Simulation summary

r2SCAN meta-GGA predicts that Pt1 Rh4 Ti5 (space group P4/mmm) has a volume of 14.9 Å³ per atom. HSE06 hybrid DFT gives Ag3 Sr1 (space group R-3m) a calculated energy band gap of 0.00 eV. DFT (PBEsol) predicts that Se1 Sn4 Te4 Zn1 (space group R3m) has a formation energy from the elements of -0.28 eV per atom. OFR2 predicts that Ni1 Sc1 Ti1 (space group Pnma) has a volume of 16.5 Å³ per atom. r²SCAN+D4 gives C2H6Zn (space group P21/c) (at 1 GPa) an electron band mass of 0.97 m_e. r2SCAN meta-GGA predicts that Cr1 N1 Ru2 Zn1 (space group P4/mmm) has a formation energy from the elements of -0.10 eV per atom. DFT (PBEsol) predicts that Ag1 Cu1 Pb1 Y1 (space group F-43m) has a lowest optical phonon frequency at Γ (imaginary shown as negative) of 94.92 cm⁻¹. HSE03 predicts that Cu3 Hf1 Mn2 (space group P4/mmm) (remark: doubtful: it relaxed to a cell whose proportions differ from the given one's by over 8%) has a volume of 15.4 Å³ per atom. PET-OMat-S (machine-learned potential) predicts that In5 Ni1 (space group I4/mcm) (-1.5% biaxial strain parallel to (001)) has a strain energy of 2.060 meV/atom and an average of the two in-plane principal stresses (tension taken as positive) of -0.968 GPa. DFT (PBEsol) gives ordered Ba0.75Ca0.25TaIr (space group I4mm) (uniaxial strain ε = +0.8% along [100]) a DOS within ~0.4 eV of EF of 0.841 states/eV per atom, a strain energy of 0.597 meV/atom and a σ_uniaxial (tensile > 0) of 0.879 GPa. DFT (PBEsol) gives Al4 Au1 Cu1 Hf6 (space group I4/mmm) a volume of 18.0 Å³ per atom. r²SCAN+D3(BJ) gives C26H28N4O2 (space group P21/c) (at 1 GPa) a lowest optical phonon frequency at Γ (imaginary shown as negative) of 21.01 cm⁻¹. PET-OMat-S (machine-learned potential) predicts that Fe2 Mn1 Pd5 Pt2 (space group P4mm) has a volume of 14.6 Å³ per atom. r2SCAN meta-GGA predicts that ZrTaTi2V2Ru2 (space group P-4m2) has a formation energy from the elements of -0.35 eV per atom. TPSS gives Cd2 O8 Sn3 (space group C2/m) a calculated energy band gap of 1.43 eV. r²SCAN+rVV10 gives tetragonal monostrontium ruthenate (space group I4/mcm) a DOS within ~0.2 eV of EF of 0.249 states/eV per atom, a spin polarisation near the Fermi level of -85.82 % and a largest atomic spin magnetic moment of 1.431 μ_B. When SrRuO3 (perovskite, Pnma) is measured, the ordered moment is 1.4 μB (for Ru, neutron diffraction).